## gaseous CH2(SiCl3)2⁻, doublet, anion of: bis(trichlorosilyl)methane
ωB97X-D3(BJ) results
shortest Si–Cl bond length: 2.039 Å
longest Si–Cl bond distance: 2.259 Å
shortest C–Si bond length: 1.824 Å
longest C–Si bond distance: 1.903 Å
carbon–hydrogen bond length: 1.092 Å

## freestanding (111)-oriented monoclinic Hf₀.₅Zr₀.₅O₂ (P21/c) thin film with a thickness of 5 cation layers, alternating Hf and Zr planes, 2×1 supercell, clean surfaces
r2SCAN+rVV10 results
remark: not checked against measurements
average bond distance in metal layer 1 counting inward from the surface (mean of top and bottom): 2.107 Å
average bond distance in metal layer 2 counting inward from the surface (mean of top and bottom): 2.130 Å
average bond distance in metal layer 3 counting inward from the surface (mean of top and bottom): 2.131 Å

## rhombohedral GeTe, Rh_Ge defect
HSE06 results
remark: this method missed its lab check on levels
ZPL energy for electron capture by the -2 charge state: 0.44 eV
Franck–Condon relaxation energy on electron trapping by the -2 charge state: 0.33 eV

## unsupported w-ZnO(10-10) film (P6_3mc, 6 cation layers), 2×1 supercell, 2 HCl adsorbed on each surface per 34 Å² cell
r2SCAN+rVV10 results
remark: not checked against measurements
average bond distance in metal layer 1 counting inward from the surface (mean of top and bottom): 2.110 Å
average bond distance in metal layer 2 counting inward from the surface (mean of top and bottom): 1.970 Å
average bond distance in metal layer 3 counting inward from the surface (mean of top and bottom): 1.970 Å

## the gas-phase silylation RhCp(CO)2 + SiH4 → Rh(SiH3)(CO)2 + CpH
transition-state theory with Eckart tunneling on PBE0-D3(BJ)//ωB97X-D3(BJ) results
remark: not checked against measurements; a lower saddle may exist
log10 of the high-pressure-limit rate constant (cm³ molecule⁻¹ s⁻¹) at 100 °C: -31.1
log10 of the high-pressure-limit rate constant (cm³ molecule⁻¹ s⁻¹) at 200 °C: -27.3
log10 of the high-pressure-limit rate constant (cm³ molecule⁻¹ s⁻¹) at 300 °C: -24.8
log10 of the high-pressure-limit rate constant (cm³ molecule⁻¹ s⁻¹) at 400 °C: -23.1

## gas-phase reaction Ti(NMe2)4 + H2O → Ti(NMe2)3(OH) + HNMe2
PBE0-D3(BJ) results
remark: not checked against measurements; the barrier from the reactants' complex may be much higher
Δ‡H (one step, 298 K, from separated reactants): -0.7 kJ mol⁻¹
ΔS‡ (298 K, 1 bar), one step, relative to separated reactants: -164 J/(mol K)

## TiO₂ in the rutile structure with Al on 2 of the Ti sites and 1 O site left vacant in 16 formula units, film orientation: (110), biaxial strain: 0%, space group: Cm, configuration: lowest in energy found, axes: ideal rutile cell with a ≤ b
PBEsol results
remark: not checked against measurements; functionals disagree on whether it's polar; for one orientation of the dopants; the cell is polar, so this may be a frozen ferroelectric's response; undoped rutile TiO2 comes out much too soft; includes local shifts around the defects
ionic polarization calculated from formal charges: 10.4 μC/cm²

## amorphous InGaZnO_x (In/Ga/Zn molar ratio 5/1/3), O atom (bonded to 1 In and 3 Zn; to 1 In and 2 Zn without the defect; 3.98 Å from the defect) at interstitial H (charge +1; as a hydroxyl; nearest metals Zn at 2.3 Å, In at 2.6 Å, In at 2.7 Å, In at 2.8 Å and In at 2.9 Å)
HSE06 on r2SCAN geometries results
remark: such values missed their lab check; a learned potential made the glass
¹⁷O quadrupole coupling C_Q (eQV_zz/h): -1.31 MHz

## first intermediate (IM1) in the aqueous reaction of the HF₂⁻ ion with Si(NH₂)₂F-NHSiH₃ (silicon nitride cluster model, Si-N cleavage), 1 further explicit water, etchant at 1 mol/L, associative path; at this point: adduct
ωB97M-V/SMD//B3LYP-D4 results
Si-N Wiberg bond order (bond to the leaving group): 0.74
IAO charge on the central Si atom: 1.83 e
charge of the departing N atom in the intrinsic atomic orbital basis: -1.18 e

## interstitial C at the coincidence interface of tetragonal MoSi2(110) with two sheets of graphene, one solute atom per 0.71 nm², matched at 4:13 surface cells, rotated by 13.9°, graphene strained by 2.1% and 1.8%
r2SCAN+rVV10 results
remark: the same calculation in r2SCAN missed its lab check; an idealized interface, with no sites tried inside the graphene; may not be fully relaxed
change in work of separation per solute atom (Rice-Wang model, solute left on the graphene surface, negative for embrittlement): 5.84 eV
change in the work of separation per area (solute on the graphene fracture surface): 1.33 J/m²

## wurtzite Ga0.75Sc0.25N with Y on 16.7% of the cation sites, stress-free, one quasi-random Ga28Sc12Y8N48 cell, uniform polarization reversal through the layered hexagonal structure
PBEsol results
remark: not checked against measurements
ferroelectric switching barrier: 143.1 meV per formula unit
relative energy of the reversed state (initial state = 0, dopants not redistributed): -3.3 meV per formula unit

## dissociative electron capture by gaseous RhHCl₂ to give RhHCl + Cl⁻
PBE0-D3(BJ)//ωB97X-D3(BJ) results
remark: not checked against measurements; a ground state's spin is unsure
thermochemical onset at 0 K: -0.48 eV

## gas-phase dissociative ionization e⁻ + SnMe3F → SnMe2F + CH3⁺ + 2 e⁻
r2SCAN-D4//ωB97X-D3(BJ) results
remark: not checked against measurements
thermochemical onset at 0 K: 12.82 eV

## O_i in amorphous Ga₂O₃, site where the 0 charge state forms a peroxide anion, each O coordinated to two Ga, at 1.88 and 2.08 Å for one O and 1.88 and 2.01 Å for the other
HSE06 (relaxed in HSE06) results
remark: a learned potential made the glass; not checked against measurements, and a related check on crystals missed; the RPA puts such levels lower in energy; one site in one model
(0/2-) charge transition level below the CBM: 1.93 eV

## 4H-SiC (#186), Ni_Si defect, 4H, Si(h) site, charge state -1, 3 unpaired electrons
r2SCAN results
off-center displacement of Ni: 0.00 Å

## DEZ adsorbed on the clean Mo(110) surface, coverage 0.89 per nm², reacted: split into ZnC2H5 (on Mo) and C2H5 (on Mo), 1 Zn-C bond opened
vdW-DF2 results
remark: the same calculation in r2SCAN+rVV10 missed its lab check; other products may be lower
adsorption energy with surface reaction, referenced to the gas-phase molecule (exothermic negative): -1.60 eV

## aqueous [Ta(O₂)(OH)₃(H₂O)₂] complex, pentagonal bipyramidal, singlet, ligand bound by 2 O; ligand, in any protonation state: peroxide
B3LYP-D4/C-PCM with 12 explicit outer waters results
average Ta–O(ligand) bond length: 1.990 Å
mean Ta–O(hydroxido) bond length: 1.966 Å
mean Ta–O(aqua) distance: 2.304 Å
no. of H-bonds donated to outer H₂O: 5
number of hydrogen bonds donated to the solute by outer-shell water molecules: 5

## gas-phase reaction SeH(NH2) → Se + NH3
transition-state theory on CCSD(T)//PBE0-D3(BJ) results
remark: not checked against measurements; the products need a change of spin
decadic logarithm of k∞ in s⁻¹ at a temperature of 200 °C: -4.1
decadic logarithm of k∞ in s⁻¹ at a temperature of 300 °C: -1.0
decadic logarithm of k∞ in s⁻¹ at a temperature of 400 °C: 1.1

## reaction of the OH⁻ anion with SiF₃–GeH₃ (model compound for SiGe) that cleaves the Si–Ge linkage in water, 3 additional explicit water molecules, 1 M etchant, associative mechanism
PBE0-D3(BJ)/SMD//B3LYP-D4 results
remark: this method missed its lab check
Gibbs free energy of the product complex relative to the separated reactants at 25 °C: -144.4 kJ mol⁻¹

## bcc Mo(211) under a thin melt-quenched Ta layer, layer of 25 atoms per nm², mean of 2 samples, 146 Å² surface cell
r2SCAN results
remark: not checked against measurements; a learned potential made the layer; so thin a layer can crystallize, which makes the result depend on the cell
k∥-conserving fraction of electron reflection: 0.43
interband reflection probability of electrons: 0.38

## amorphous TiO₂ with 4.1 OH/nm², reaction [C6H6N]* + Ru(tmm)(CO)3 → [C6H6N]Ru(tmm)(CO)2* + CO (Ru(tmm)(CO)3 = tricarbonyl(trimethylenemethane)ruthenium) at a full inhibitor layer of aniline (bound by aniline + OH* → C6H6N* + H2O; 2.7 per nm²), at a gas pressure of 10 Pa, in a 1.46 nm² simulation cell
transition-state theory on rev-vdW-DF2//r2SCAN+rVV10 results
remark: not checked against measurements; an unconfirmed saddle; one patch of a glass that a learned potential made; with estimated vibrations
log10[k(250 °C)/s⁻¹] for the adsorbed precursor state reacting: -5.8

## gas-phase reaction Zr(CF3)(OMe)3 → Zr(CF3)(OMe)2 + OMe
a collision-limit estimate on PBE0-D3(BJ) results
remark: not checked against measurements; a species has a lower, rearranged form
upper bound on log10(k∞/s⁻¹) at 200 °C: -31.7
upper bound on log10(k∞/s⁻¹) at 300 °C: -22.7
upper bound on log10(k∞/s⁻¹) at 400 °C: -16.4

## pyrrole adsorbed on fluorinated α-Al2O3(0001), with 15.3 bridging F per nm², adsorbed as the whole molecule, 0.73 per square nanometre
HSE06-D3//r2SCAN+rVV10 results
remark: not checked against measurements
adsorption energy (negative if bound): -0.39 eV

## fifth transition state in the aqueous cleavage of the Si-O bond of Si(NHSiH3)2(OH)-OSiH3 (a cluster model of silicon oxynitride) by HF with H3O⁺, 3 further explicit waters, etchant at 1 mol/L, its parts already together, associative path; at this point: Si-O breaks
B3LYP-D4/C-PCM results
Si-O bond distance (bond to the leaving group): 2.815 Å
magnitude of the unstable-mode frequency: 69 1/cm